DFT results

compound & symmetry & system & theory & remark & result & expt. \\
\hline
Rb2CaMgF6 & Fm-3m & at 1.5 GPa & DFT-PBEsol & - & atomic volume 14.9 A^3/atom & - \\
Ta2Nb2Pt & Cm & - & DFT-PBEsol & - & atomic volume 17.0 A^3/atom & - \\
Ba4SiGeO8 & Pmn2_1 & at 16 GPa & hybrid DFT (HSE06) & - & minimum optical phonon frequency ω_min at the Γ point (imaginary modes negative) 69.25 1/cm & - \\
zinc-blende cadmium telluride & - & - & DFT-PBEsol & - & Poisson's ratio (Voigt–Reuss–Hill average) 0.348; longitudinal wave velocity of the polycrystalline aggregate 3.233 km/s; transverse sound velocity vt of the polycrystalline aggregate 1.559 km/s; Debye characteristic temperature from elastic data 160.5 K & Poisson's ratio 0.4, longitudinal speed of sound 3.4 km/s (zincblende, 300 K), transverse speed of sound 1.7 km/s (zincblende, 300 K), Debye temperature 162 K \\
GeSiCSn & Cc & at 10 GPa & DFT (r2SCAN) & - & minimum optical phonon frequency ω_min at the Γ point (imaginary modes negative) 98.65 1/cm & - \\
ZnLaAg2 & R-3m & - & DFT (LDA) & - & mean density of states in a window of roughly ±0.2 eV centred on EF 0.691 states/eV per atom; Fermi-surface average of vF 5.031 10⁵ m/s & - \\
Ru2Co & P6_3/mmc & - & SevenNet-l3i5 (machine-learned potential) & - & atomic volume 12.7 A^3/atom & - \\
rubidium carbodiimide & C2/m & - & DFT-PBEsol & without LO-TO splitting & maximum zone-center phonon frequency (no LO-TO splitting) 1981 1/cm & - \\
In2Ga4AlP7 & Imm2 & - & r2SCAN+D3(BJ)-ATM & doubtful: it includes the strain energy of another functional's geometry & heat of formation -0.49 eV atom⁻¹ & - \\
3R-MoSSe & - & -1.5% biaxial strain in the (0001) plane & rev-vdW-DF2 & - & atomic volume 18.7 A^3/atom & - \\
Hf4CoP & I422 & - & DFT-PBEsol & - & heat of formation -0.71 eV atom⁻¹ & - \\
CsKH2I4 & I422 & at 1 GPa & DD-RSH-CAM & - & calculated band gap 5.89 eV & - \\